Crystal & Space group & System & Functional & Remark & Result \\
\hline
Ti2Ta3Si4 & P21/c & on the lattice of Hf2Ta3Si4 & optB88-vdW & - & density of states within about 0.4 eV of the Fermi energy 0.473 states/eV per atom \\
CoF$_{6}$Zr & I4/m & - & PBEsol & - & enthalpy of formation -2.9 eV atom⁻¹ \\
Al$_{2}$AsGa$_{2}$N$_{2}$P & Amm2 & Amm2-ordered, unlike-pair fraction 67% & HSE06 & doubtful: it includes the strain energy of another functional's geometry & energy relative to the ordered Cm structure -3.323 meV per atom \\
GaAl4As2Sb3 & I-4m2 & - & PBEsol & without LO-TO splitting & highest phonon wavenumber at q = 0 (without LO–TO splitting) 352 1/cm \\
Au$_{4}$W & I4/m & - & HSE06 & - & enthalpy of formation 0.5 eV atom⁻¹ \\
CrO$_{2}$V & R$\bar{3}$m & ↑↑ spin arrangement & WC & - & theoretical band gap E$_{g}$ 0.0 eV \\
As$_{8}$Hf$_{3}$Sc$_{5}$ & R$\bar{3}$m & - & SevenNet-l3i5 (machine-learned potential) & - & enthalpy of formation -1.2 eV atom⁻¹ \\
S$_{7}$SeSn$_{2}$Ta$_{2}$ & P3m1 & - & rVV10 & - & theoretical band gap E$_{g}$ 0.0 eV \\
AgCu$_{3}$Te$_{4}$Ti & I222 & - & ωB97X & - & theoretical band gap E$_{g}$ 5.4 eV \\
BrCa$_{2}$CoO$_{3}$ & P4/nmm & - & HSE06+D3(BJ) & - & theoretical direct gap E$_{g}$,dir 2.820 eV; harmonic mean of the directional hole effective masses 1.115 m_0 \\
Ag3Cu3Al & R3m & - & SevenNet-l3i5 (machine-learned potential) & - & enthalpy of formation 0.0 eV atom⁻¹ \\
Ca$_{2}$O$_{6}$SnTi & Fm$\bar{3}$m & - & MACE-MPA-0 (machine-learned potential) & - & average volume per atom 13 Å³/atom \\
CaO$_{8}$V$_{3}$ & P2$_{1}$/m & - & SevenNet-0 (machine-learned potential) & without LO-TO splitting & highest phonon wavenumber at q = 0 (without LO–TO splitting) 926 1/cm \\
C$_{6}$H$_{6}$BIO$_{2}$ & P$\bar{1}$ & under 1 GPa pressure & DD-r2SCANH & - & theoretical direct gap E$_{g}$,dir 5.598 eV \\
Al$_{2}$B$_{6}$N$_{5}$P$_{3}$ & P3m1 & +2% [1$\bar{1}$00] uniaxial strain & PBEsol & - & average volume per atom 9 Å³/atom \\
AgKO$_{2}$ & Pmmm & - & PBEsol+D3(BJ) & doubtful: it includes the strain energy of another functional's geometry & enthalpy of formation -0.7 eV atom⁻¹ \\
CuV & P4/mmm & using the VRh cell parameters & r2SCAN & - & elastic constant C$_{44}$ 91.84 GPa \\
Al$_{2}$C$_{3}$MgNb$_{6}$ & Cc & - & MS-PBEl & doubtful: it includes the strain energy of another functional's geometry & relative energy taking the Cm atomic ordering with 67% unlike-species pairs as zero 0.084 meV per atom \\
W2VO6 & P42/mnm & - & MVS & - & total magnetic moment per atom 0.3 μB/atom \\
Fe$_{5}$Ir & Cmmm & under 5 GPa pressure & PBEsol & - & average volume per atom 11 Å³/atom \\
AgGe$_{2}$Zr & P4/nmm & - & HSE06 & - & lowest ω$_{opt}$(Γ) (< 0 if imaginary) 76.63 1/cm \\
Ag5Al4 & Immm & +2.4% biaxial strain in the (010) plane, other dimensions held & rMS-RPBEl & - & density of states within about 0.2 eV of the Fermi energy 0.371 states/eV per atom \\
GePb$_{4}$STe$_{4}$ & I4mm & - & r2SCAN & - & volumetric mass density 7.294 g/cm^3; mean nearest-neighbor separation 2.954 Å; lattice parameter along the a axis 4.497 Å; length of lattice vector c 32.51 Å; average distance from the Ge site to its first coordination shell 2.391 Å \\
Al$_{4}$As$_{3}$Ga$_{4}$P$_{5}$ & Pmm2 & - & GAM & - & average volume per atom 22 Å³/atom \\